## SrTiO3/BaZrO3 superlattice (perovskite structure, (001) orientation), 2 and 2 cation planes in turn, stress-free, space group Pc, pseudocubic axes a ≤ b, single domain at 0 K and fixed strain
DFT (LDA) results
remark: the same calculation in r2SCAN+rVV10 missed its lab check; the cell is polar, so this may be a frozen ferroelectric's response; omits the quantum motion that keeps real SrTiO3 non-polar
lowest principal static permittivity: 28.9
middle principal static permittivity: 39.2
highest principal static permittivity: 49.7

## La,W-codoped polar orthorhombic ZrO2 (Pca2₁) with 6.25% La and 3.12% W on the cation sites, fully relaxed Zr29La2WO64 supercell, one special quasi-random structure
DFT (LDA) results
remark: not checked against measurements
lattice constant a: 5.237 Å
lattice constant b: 5.056 Å
lattice constant c: 5.067 Å

## the reaction SiIOH* → SiOH* + I* on Ru/Si-terminated CsCl-type RuSi(110)
RPBE//rev-vdW-DF2 results
activation barrier from the adsorbed reactant: 0.14 eV

## CH3CH(CH3)CH3 adsorbed on N/Ti-terminated TiN(100)
rev-vdW-DF2 results
remark: this method missed its lab check
adsorption energy (negative if bound): -0.41 eV
formation energy (against CH4(g) and H2(g)): 1.49 eV

## gaseous SiF3(acac), acac: acetylacetonato
PBE0-D3(BJ) results
dipole moment: 7.74 D
HOMO energy: -8.13 eV
calculated HOMO-LUMO gap: 5.65 eV
zero-point energy: 325.2 kJ/mol
standard entropy at 298 K: 445 J/(mol K)
harmonic wavenumber of the strongest infrared band: 1603 cm-1

## two-atom system of uncharged He and Hf in free space, CM-frame energies, classical scattering off the repulsive wall of the lowest electronic state found
scalar-relativistic MP2 results
remark: not checked against measurements
momentum-transfer cross section (at 100 eV): 1.71 Å²
momentum-transfer cross section (at 300 eV): 0.883 Å²
momentum-transfer cross section (at 1000 eV): 0.380 Å²
momentum-transfer cross section (at 3000 eV): 0.154 Å²

## short-circuited NbN(111)/AlN(0001)/NbN(111) capacitor with a wurtzite film and N-terminated electrodes, 8 cation layers thick, rock-salt NbN strained to match the film, abrupt interfaces, single domain
HSE06 band edges on the r2SCAN+rVV10 line-up results
remark: this method missed its lab check; an electrode reconstructed
electron barrier (interface that the polarization points away from): 4.37 eV
electron barrier (interface that the polarization points toward): 3.36 eV
hole barrier (interface that the polarization points away from): 1.27 eV
hole barrier (interface that the polarization points toward): 2.28 eV

## Zn at the bcc Mo Σ17 (530)[001] symmetric tilt grain boundary, solute coverage of one atom per 0.87 nm²
RPBE results
remark: the same calculation in r2SCAN missed its lab check
segregation energy from a substitutional site in bulk Mo (negative if bound) (most stable site): -0.43 eV